Calculated properties

[DFT-r2SCAN] Hf₄C₃ [R-3m]: crystal density = 12.51 g cm⁻³, formation energy with respect to competing phases = 35 meV/atom, density of states at the Fermi energy = 0.379 per eV per atom
[r²SCAN+rVV10] ordered Hg₀.₂₅Cd₀.₇₅Se [P-43m]: crystal density = 6.21 g cm⁻³, formation energy with respect to competing phases = 9 meV/atom, cohesive energy E_c = 2.54 eV per atom
[r²SCAN+rVV10] Li₃AuO₃ [P4₂/mnm]: crystal density = 6.05 g cm⁻³, formation energy with respect to competing phases = -21 meV/atom, cohesive energy E_c = 3.98 eV per atom [experiment: density 5.93 g/cm³ (powder, from unit cell)]
[DFT-r2SCAN] Ba₂VN₃ [Cmce]: crystal density = 5.51 g cm⁻³, formation energy with respect to competing phases = -181 meV/atom, cohesive energy E_c = 5.14 eV per atom
[DFT-r2SCAN] ScTeBr [Pmmn]: crystal density = 4.40 g cm⁻³, formation energy with respect to competing phases = 19 meV/atom, cohesive energy E_c = 4.20 eV per atom
[DFT-r2SCAN] MgPt₂Se₆ [C2/m], treated as non-magnetic: crystal density = 7.54 g cm⁻³, cohesive energy E_c = 3.65 eV per atom, density of states at the Fermi energy = 0.03 per eV per atom
[DFT-r2SCAN] Sn₅W₈O₂₂ [P6₃/m]: crystal density = 8.31 g cm⁻³, formation energy with respect to competing phases = 6 meV/atom, cohesive energy E_c = 6.04 eV per atom
[r²SCAN+rVV10] BaAg₂SiSe₄ [I-42m]: crystal density = 5.63 g cm⁻³, formation energy with respect to competing phases = -10 meV/atom, cohesive energy E_c = 3.94 eV per atom [experiment: density 5.631 g/cm³ (tetragonal, calculated from X-ray cell)]
[DFT-r2SCAN] Y3MnO7 [C2221]: crystal density = 5.21 g cm⁻³, formation energy with respect to competing phases = 81 meV/atom, cohesive energy E_c = 6.38 eV per atom
[DFT-r2SCAN] Ni8AlSi2 [Immm]: crystal density = 7.58 g cm⁻³, formation energy with respect to competing phases = 35 meV/atom, cohesive energy E_c = 4.98 eV per atom, density of states at the Fermi energy = 0.46 per eV per atom
[r²SCAN+rVV10] Pd₃Bi₂Te₂ [C2/m]: crystal density = 10.01 g cm⁻³, formation energy with respect to competing phases = 38 meV/atom, cohesive energy E_c = 3.67 eV per atom, density of states at the Fermi energy = 0.27 per eV per atom
[r²SCAN+rVV10] Zr4TaN4 [I4/m]: crystal density = 8.64 g cm⁻³, formation energy with respect to competing phases = 74 meV/atom, cohesive energy E_c = 7.45 eV per atom, density of states at the Fermi energy = 0.28 per eV per atom
[DFT-r2SCAN] Cu2GeSeS2 [Cc]: crystal density = 4.91 g cm⁻³, formation energy with respect to competing phases = 2 meV/atom, cohesive energy E_c = 3.73 eV per atom
[r²SCAN+rVV10] V5GaC2 [Cmcm], no spin: crystal density = 6.28 g cm⁻³, cohesive energy E_c = 5.88 eV per atom, density of states at the Fermi energy = 0.433 per eV per atom
[DFT-r2SCAN] Na3Hg4Tl2 [Cccm]: crystal density = 9.28 g cm⁻³, formation energy with respect to competing phases = -4 meV/atom, cohesive energy E_c = 1.26 eV per atom, density of states at the Fermi energy = 0.21 per eV per atom
[r²SCAN+U] KGdCuO3 [Immm]: crystal density = 5.80 g cm⁻³, formation energy with respect to competing phases = 125 meV/atom